[DFT (PBEsol)] SmB3O6 (C2/c): mean distance from the Sm site to its 10 nearest neighbours = 2.568 Å